Simulation summary

[DFT-PBEsol] ordered Sn₀.₆₂₅Ge₀.₃₇₅ (Cm), Cm configuration, 38% heteroatomic pairs: E_form = 0.08 eV atom⁻¹
[DFT-PBE] CuO₂ (Fd3̄m) (remark: doubtful): E_form = 0.02 eV atom⁻¹
[rSCAN] TaN (P6₃mc) (remark: doubtful: it includes the strain energy of another functional's geometry): E_form = -0.94 eV atom⁻¹ [measured: TaN (phase not stated): formation enthalpy -58.2 kcal/mol (298 K)]
[DFT (r2SCAN)] cubic TiPbO₃: E_form = -2.52 eV atom⁻¹ [measured: TiPbO3 (macedonite, P4mm): formation enthalpy -1198.7 kJ/mol (298.15 K)]